Calculated properties

[r²SCAN] LiLa2SbO6 (space group P21/c), (010) surface, 11.5 Å film: ionization potential (IP) = 5.99 eV